Crystal; Space group; Functional; Remark; Result
orthorhombic Zn4Al; Cmmm, No. 65; HSE; without LO-TO splitting; top optical phonon 289 cm⁻¹
cubic LiIrGa2; Fm-3m, No. 225; GGA-PBEsol; -; resistivity at 300 K 17.2 μΩ cm